DFT results

r2SCAN+rVV10 gives the reaction Si-H* + Si2Cl6 → Si-Si(SiCl3)Cl2* + HCl (ligand exchange on a hydrogen-ended surface; SiCl3 = trichlorosilyl) on 2×1-reconstructed Si(100) with each dimer atom terminated by one H (1.18 nm² cell) a difference in zero-point energy between the transition state and the adsorbed state of -0.08 eV, a ZPE contribution to the saddle-point energy relative to the separated reactants of -0.06 eV, a change in zero-point energy on adsorption, before reaction of 0.02 eV and a ZPE(separated products) − ZPE(separated reactants) of -0.04 eV.